Computed values

At the HSE06+SOC level, Ba3 S7 Zr2 in #139 shows a undoped Seebeck coefficient (a, 600 K) of -910 μV/K, a undoped Seebeck coefficient (a, 900 K) of -608 μV/K, a undoped Seebeck coefficient (c, 600 K) of 1258 μV/K and a undoped Seebeck coefficient (c, 900 K) of 921 μV/K.